potassium trichlorostannate (Pna2_1, #33), (100) surface plane by r2SCAN+rVV10 => surface energy γ 0.2 J m-2
tetraarsenic trisulfide (Pnma, #62), (031) surface plane by r2SCAN+rVV10 => surface energy γ 0.2 J m-2
scandium pyrogermanate (C2/c, #15), (112) surface plane by r2SCAN => surface energy γ 1.2 J m-2
La3IrO6 (P2_1/c, #14), (010) surface plane by r2SCAN => surface energy γ 1.1 J m-2